Computed values

Within PET-OMat-S (machine-learned potential), La2Rh [R-3m] is found to have a bulk modulus of 20 GPa.
Within PET-OMat-S (machine-learned potential), AgIn2BiTe2 [I-4m2] is found to have a bulk modulus of 33 GPa.
NbNi4Ag [F-43m] was studied in PBEsol, where its bulk modulus equals 221 GPa.
K2FeRuS6 [R3m] was studied in PET-OMat-S (machine-learned potential), where its bulk modulus equals 30 GPa.
Ta6W5Co [Immm] was studied in PBEsol, where its bulk modulus equals 258 GPa.
MnTe2 [P-3m1] was studied in rVV10, where its bulk modulus equals 36 GPa. In the lab, MnTe2 (pyrite, Pa-3) shows a bulk modulus of 32.4 GPa.
Within PBEsol, Ru7Rh2Ni [P3m1] is found to have a bulk modulus of 320 GPa.
La2PtPdAsP [Cm] was studied in MACE-MPA-0 (machine-learned potential), where its bulk modulus equals 99 GPa.